CuSbS₂ in #62, +1.8% shear deformation between [100] and [001] by DFT-LDA => mean electron effective mass 0.74 electron masses
YAl₃O₆ in #146, at the lattice parameters of InAl₃O₆ by SCAN => mean electron effective mass 0.49 electron masses
SiO₂ in #74, +1.6% biaxial strain in (100), no Poisson relaxation by revPBE+D3(BJ) => mean electron effective mass 0.59 electron masses [observed: SiO2 (amorphous): electron mass = 0.5 m_e (film, tunnelling effective mass, thermally grown thin oxide, Fowler-Nordheim tunnelling)]
In₂GaAlO₆ in #187 by DFT (PBE) => mean electron effective mass 0.24 electron masses
ordered Sn₂.₂₅Si₀.₇₅O₄ in #21, biaxially strained by -3% in the (001) plane by DFT (PBEsol) (remark: doubtful) => mean electron effective mass 0.44 electron masses
Y₃ScO₆ in #146 by DFT (PBE) => mean electron effective mass 1.28 electron masses
cubic RbPbI3 in Pm-3m by PBE+D3 => mean electron effective mass 0.16 electron masses
ordered Cd₀.₅Hg₀.₅S in #8, +1% uniaxial deformation along [100], cell otherwise fixed by r2SCAN meta-GGA => mean electron effective mass 0.08 electron masses
ordered GaP₀.₅As₀.₅ in #31, biaxially strained by -2% in the (001) plane by LDA+SOC => mean electron effective mass 0.07 electron masses
NaLaZr₂O₆ in #25, under 9 GPa by DFT (PBE) => mean electron effective mass 0.73 electron masses
HfZr₂SiO₈ in #12 by r2SCAN meta-GGA (remark: doubtful) => mean electron effective mass 0.74 electron masses
ZrO₂ in #137, -0.5% strain applied along the [001] axis by LAK => mean electron effective mass 0.86 electron masses
Pb3ZrTi2O9 in P4mm, -1% biaxial strain in the (001) plane by DFT (PBEsol) => mean electron effective mass 0.81 electron masses
BaPSe₃ in #14, at the lattice parameters of BaPS₃ by DFT (PBEsol) => mean electron effective mass 0.61 electron masses
InAl₂GaPAs₃ in #6, biaxially strained by +1.5% in the (001) plane by DFT (PBEsol) => mean electron effective mass 0.08 electron masses
cubic PbZrO3 in Pm-3m by LAK => mean electron effective mass 0.30 electron masses
PbSc₂B₂O₇ in #155 by vdW-DF-cx (remark: doubtful) => mean electron effective mass 1.92 electron masses
ordered Zr₀.₂₅Ti₀.₇₅O₂ in #8, biaxially strained by +2% in the (010) plane by DFT (PBEsol) => mean electron effective mass 0.76 electron masses
Al₇P₂As₅ in #160 by r2SCAN meta-GGA => mean electron effective mass 0.32 electron masses
TaSbO₅ in #107, under 20 GPa by DFT (PBE) => mean electron effective mass 1.04 electron masses
K₂SeBr₆ in #225 by PBEsol+D3(BJ) => mean electron effective mass 0.25 electron masses
YInGa₂N₄ in #8 by WC => mean electron effective mass 0.10 electron masses
Sr₂ZnN₂ in #139, biaxially strained by +2% in the (100) plane by GLLB-SC => mean electron effective mass 0.41 electron masses
Na₂LuAgI₆ in #225 by PBE+D3 => mean electron effective mass 0.38 electron masses